With SevenNet-l3i5 (machine-learned potential), we obtain for a neutral Ir vacancy (site 6 of 8) in TaVIr2Ge2 (space group Pm) (48-atom cell, from the pure elements) a defect formation energy of 2.50 eV.

Calculations on Nb2MoWB2 (space group Pm) with PET-MAD-S 1.6 (machine-learned potential) yield a ΔH_mix relative to NbMoB (Cmcm) and NbWB (Cmcm) of -2.005 meV atom⁻¹.

Calculations on Rb2CuAuI4Br2 (space group Fmmm) with TPSS (remark: doubtful: it includes the strain energy of another functional's geometry) yield a ΔH_mix relative to Rb2CuAuI6 (I4/mmm) and Rb2CuAuBr6 (I4/mmm) of 14.18 meV atom⁻¹.

With DFT (LDA), we obtain for a Pb3SeTe2(0 1 0) slab (space group C2/c) (6.7 Å film) a work function of 4.62 eV.